formula; case; method; remark; result
Si(001)-(2×1) with all other surface sites capped by H; reaction SiH3CH3(g) → SiH2CH3* + H* (dissociative adsorption) at the two atoms of one dimer (bare Si and bare Si), in-plane supercell area 2.36 nm²; RPBE//r2SCAN+rVV10; not checked against measurements; "adsorption energy before reaction (negative if bound) 0.01 eV; reaction energy (from the separated reactants to the product) -1.71 eV"
low-cristobalite SiO2(101) carrying 4.9 single silanol (≡Si–OH) sites per nm²; "etch step (*O)3Sn(OH) + HCl(g) → (*O)3SnCl + H2O(g) (HCl replacing OH; Sn in place of the reacting Si atom), A_cell = 1.63 nm²"; HSE06-D3(BJ)//r2SCAN+rVV10; not checked against measurements; "adsorption energy before reaction (negative if bound) -0.41 eV; reaction energy (from the separated reactants to the separated products) -0.61 eV; reaction energy (from the separated reactants to the adsorbed products, before desorption) -1.20 eV; desorption energy of the gaseous product 0.59 eV"